Simulation summary

Q: What does DFT-HSE06 give for the (11-20) surface plane of IrPd5 in P-6m2, no. 187 (8.2 Å thin film)?
A: The calculated band gap E_g is 0.00 eV.

Q: What does HISS give for the (110) surface plane of AgP3O8 in C2/m, no. 12 (12.3 Å thin film)?
A: The calculated band gap E_g is 5.27 eV.